We ran HSE06 hybrid DFT on a Ti(Hf)-F(O) pair in monoclinic hafnium oxide (charge -1, spin 1, on the O site with 3 Hf at a mean 2.08 Å, about C1 symmetry, nucleus: O with 3 Hf at 2.09 to 2.21 Å and 1 Ti at 2.24 Å, 2.24 Å from the atom with the most spin) and found that its isotropic hyperfine parameter a for ¹⁷O is 1.18 MHz, its anisotropic ¹⁷O hyperfine coupling constant b (A∥ = a + 2b) is -1.26 MHz, its e²qQ/h for ¹⁷O is 0.32 MHz, its quadrupolar asymmetry parameter η_Q is 0.78, its site spin magnetisation (Voronoi-cell integration) is 0.040 electrons and its local p-channel spin population (PAW-sphere projection) is 0.005 electrons.

When an ordered monolayer of the carboxylic acid C11H5F17O2 (R-COOH → RCOO* + H*, R = 1H,1H,2H,2H-perfluorodecyl, H* on a surface anion) on adsorbate-free rutile-type TiO₂(110) (2.61 molecules per nm², 1 per cell) is calculated with rev-vdW-DF2 (remark: not checked against measurements; sensitive to the slab's thickness), the ΔE_rxn per molecule (vs uncoated surface + gas, negative if favourable) is -2.41 eV and the area-normalised energy of reaction between the uncoated substrate and the vapour (negative when exothermic) is -6.3 eV/nm².

When the etch step *Zr + *OH + HF(g) + H2O(g) → *Zr-F + H2O(g) + H2O(g) (HF turning OH into H2O, with H2O as the proton's relay) on hydroxylated m-ZrO₂(001) with 7.5 bridging OH per nm² (1.07 nm² cell) is calculated with r2SCAN+rVV10, the transition-state O-Zr bond length, longer of the two bonds broken is 2.31 Å and the TS imaginary frequency (lower bound) is 452 cm-1.

We ran RPBE on r2SCAN+rVV10 geometries on one Pd adatom on 4% biaxially tensile-strained free-standing monolayer 1H-MoS₂ with two S vacancies, one on each face, as near as they can be (remark: not checked against measurements; assumes that the spin changes freely; leaving the opening costs more) and found that its penetration barrier through the sheet from the landing site is 1.73 eV.

When an ordered monolayer of the carboxylic acid C9H18O2 (R-COOH → RCOO* + H*, R = octyl, H* on a surface anion) on bare hex-La₂O₃(0001) (4.99 molecules per nm², 2 per cell) is calculated with rev-vdW-DF2 (remark: not checked against measurements; includes a rearrangement of the surface), the ΔE_rxn per molecule (vs uncoated surface + gas, negative if favourable) is -2.21 eV and the area-normalised energy of reaction between the uncoated substrate and the vapour (negative when exothermic) is -11.0 eV/nm².

We ran HISS + transition-state theory with r2SCAN prefactors on V_O in amorphous In-Ga-Zn-O (In:Ga:Zn = 1:3:2 at. ratio) (168-atom sample no. 1) (remark: a learned potential made the glass; not checked against measurements; corrected for the glass's own relaxation) and found that its log10 of the defect diffusivity in cm²/s, charge +2, 100 °C is -25.2, its log10 of the defect diffusivity in cm²/s, charge +2, 200 °C is -20.1, its log10 of the defect diffusivity in cm²/s, charge +2, 300 °C is -16.9 and its log10 of the defect diffusivity in cm²/s, charge +2, 400 °C is -14.6.

When the point defect Fᵢ in alpha-alumina (charge -1) is calculated with HSE06 (partly with r2SCAN force constants) + T-matrix (remark: not checked against measurements; the defect's scattering is probably a little low; a charged defect's resonance can depend on the cell's size), the lowest resonance frequency in phonon scattering from the phase shifts, including broad resonances is 5.4 THz.

When Ta_Hf paired with N_O at the 180° ferroelectric domain wall on (100) in Pca2₁-HfO₂ (with the tetragonal pattern reversed and the polar layers in register, charge 0, defect at (0, 0, 0) and (0.25, -0.25, 0.25) of the non-polar parent's cell, 3-fold O site, one defect per 51 Å² of wall, wall moving with oxygen crossing the cation plane) is calculated with r2SCAN on r2SCAN+rVV10 geometries (remark: not checked against measurements; the wall slides freely from some places), the highest overall energy barrier for domain-wall motion past the defect in the easier direction is 0.266 eV and the overall DW propagation barrier across the defect site (harder direction) is 0.333 eV.